DFT results

With r2SCAN, we obtain for Ag2AsOF5 (space group Imm2) an atomic volume of 17.0 Å³/atom.
With HSE12s, we obtain for PdLiIn₂ (space group Fm-3m) an atomic volume of 17.5 Å³/atom.
Calculations on ordered In₀.₂Ga₀.₄Al₀.₄P (space group I-4m2) with PET-MAD-S 1.6 (machine-learned potential) yield an atomic volume of 21.4 Å³/atom.
With HSE06, we obtain for Co₃NiRu₄ (space group Im-3m) (same cell size and shape as Co₃NiMn₄) (remark: doubtful) a minimum optical phonon frequency ω_min at the Γ point (imaginary modes negative) of 70.61 1/cm.